PET-OMat-S (machine-learned potential) predicts that Ti2Mo2Pt (space group I4/mmm) has a c44 of 82.16 GPa, a VRH Poisson's ratio of 0.318, an isotropic aggregate VP of 5.434 km s⁻¹, a vt (polycrystal) of 2.807 km s⁻¹ and a θD^el of 373.1 K.

hybrid DFT (HSE06) gives ordered Ca₅Mg₀.₅Cd₀.₅ (space group I4/mmm, #139) a D(E) averaged from about 0.4 eV below to about 0.4 eV above EF of 0.781 states/eV per atom, a maximum zone-centre vibrational frequency of the computational cell of 198.7 cm⁻¹ and an alloy formation enthalpy from the P4/mmm parent compounds Ca₅Mg and Ca₅Cd of 1.640 meV/atom.